{"compound": "RhO2/β-Ga2O3 (001) contact", "method": "r2SCAN with HSE06 band edges", "remark": "this method failed its lab check", "n-SBH [eV]": 2.44, "p-SBH [eV]": 1.74}
{"compound": "La3Te4/InAlAs2 (001) contact", "method": "r2SCAN with HSE06 band edges", "remark": "this method failed its lab check", "n-SBH [eV]": 0.42, "p-SBH [eV]": 0.94}
{"compound": "TaMoN/BAs (001) contact", "method": "r2SCAN with HSE06 band edges", "remark": "this method failed its lab check", "n-SBH [eV]": 1.32, "p-SBH [eV]": 0.44}
{"compound": "LaPb3 (100)/HfW2 (100) junction", "method": "r2SCAN+rVV10", "separation work [J/m²]": 2.75, "minimum distance across the interface d_min [Å]": 2.79, "work function difference (LaPb3 minus HfW2) [eV]": -0.74}
{"compound": "PbS (100)/tetragonal GeO2 (100) junction", "method": "r2SCAN+rVV10", "separation work [J/m²]": 0.40, "minimum distance across the interface d_min [Å]": 3.13, "interfacial dipole shift [eV]": -1.26}
{"compound": "I-42d SiO2(001), distorted by relaxation, on Im-3m Ta(100)", "method": "r2SCAN+rVV10", "remark": "an idealized interface; this method failed its lab check", "frozen-ion inverse interfacial capacitance [m²/F]": -3.3, "excess equivalent oxide thickness Δt_eq at fixed ionic positions [Å]": -1.1}
{"compound": "Mo3Si (100)/BaTiF6 (01-12) junction", "method": "r2SCAN+rVV10", "minimum distance across the interface d_min [Å]": 2.27, "interfacial dipole shift [eV]": 0.45}
{"compound": "Al0.8125Ga0.1875As/In0.0625Al0.9375As on AlAs0.5625P0.4375(001)", "method": "HSE06 + SOC", "E_c(In0.0625Al0.9375As) - E_c(Al0.8125Ga0.1875As) [eV]": -0.081, "E_v(Al0.8125Ga0.1875As) - E_v(In0.0625Al0.9375As) [eV]": 0.039, "calculated energy gap of Al0.8125Ga0.1875As [eV]": 1.849, "calculated energy gap of In0.0625Al0.9375As [eV]": 1.808}
{"compound": "amorphous Hf0.9Er0.1O1.95 on top of GaN", "method": "dielectric-dependent PBE0", "remark": "a learned potential made the glass; 4f levels left out", "calculated band gap of the dielectric [eV]": 6.082}
{"compound": "Pt2Si (100)/NbRuSb (100) junction", "method": "r2SCAN+rVV10", "minimum distance across the interface d_min [Å]": 2.48, "interfacial dipole shift [eV]": 1.64}
{"compound": "AgI (110)/CdTe (110) junction", "method": "r2SCAN+rVV10", "separation work [J/m²]": 0.55, "closest atomic contact across the interface [Å]": 2.72, "potential step due to the interface dipole [eV]": 0.39}
{"compound": "Ca5Sb3/6H-SiC (000-1) contact", "method": "r²SCAN", "interfacial energy [J/m²]": 1.86}